{"compound": "OH-terminated α-quartz SiO₂(0001) with 9.7 OH nm⁻² as geminal silanols", "system": "surface O atom (bonded to Si, and to Hf of the adsorbate; 0.3 Å below the adsorbate-free surface's top heavy atom) beside the adsorbed product of the step O-H* + HfCl4 → O-HfCl3* + HCl, adsorbate coverage of 0.70 per nm²", "method": "r2SCAN ΔSCF on r2SCAN+rVV10 geometries", "remark": "its lab check passed, but had no case like this; the product may have lower forms", "EB(O 1s) (adsorbate-free surface E_vac = 0, calibrated to one experimental line) [eV]": 537.20, "XPS chemical shift of O 1s from the substrate component [eV]": -0.80, "O 1s core-level shift excluding final-state screening, relative to the same line of the substrate [eV]": -0.25, "core-hole screening contribution to the O 1s BE shift relative to the substrate signal [eV]": -0.55}